Mg₃Be₄Te₇ (space group C2) was studied in r²SCAN+rVV10, where its magnetic moment equals 0.00 μB per atom.

La₄V₃O₁₂(PO₄) (space group P1) was studied in r2SCAN, where its magnetic moment equals 0.00 μB per atom.

Within HSE06, CsPrTeBr2 (space group Pnma) (remark: 4f levels left out) is found to have a calculated direct gap E_g^dir of 2.69 eV.

Within PBEsol, MgZn2Te3O12 (space group P4/m) is found to have an atomic volume of 14.0 Å³ per atom.

Li2Tl (space group P6/mmm) was studied in r2SCAN, where its ρ_calc equals 6.35 g cm⁻³, its energy above the convex hull of competing phases equals 38 meV atom⁻¹, its atomization energy per atom equals 1.98 eV/atom and its density of states at the Fermi level equals 0.29 per eV per atom.

Within HSE06, BiAl₂Te₄ (space group P4/nnc) is found to have a calculated band gap of 2.13 eV.

Within r²SCAN+rVV10, NaGe10MoTe8Se4 (space group P3m1) is found to have a largest atomic magnetic moment of 2.06 μB, a net magnetization of 0.06 T and an energy of the lowest non-ferromagnetic order relative to the ferromagnetic state of 2 meV per magnetic atom.

Ti₂CoRu₂Si (space group P3̄m1) was studied in r2SCAN, where its atomic volume equals 13.3 Å³ per atom.

AgAuSe (space group P2₁/m) was studied in r2SCAN, where its magnetic moment equals 0.00 μB per atom.

Within r2SCAN, Er4Rh3Pt9 (space group Pm-3m) (remark: 4f moments left out; the magnetic order is undecided) is found to have a magnetic moment of 0.08 μB per atom.

Within HSE06+D3, ScAlTe₃ (space group Cmc2₁) is found to have a calculated band gap of 1.23 eV.

VPt₈ (space group I4/mmm) was studied in PBEsol, where its ρ_calc equals 20.20 g cm⁻³, its energy above the convex hull of competing phases equals -43 meV atom⁻¹ and its density of states at the Fermi level equals 1.02 per eV per atom.